DFT (PBEsol) gives Ga3AlN4 (No. 160) (-0.8% uniaxial strain along [11-20]) a volume per atom of 11 Å³ per atom.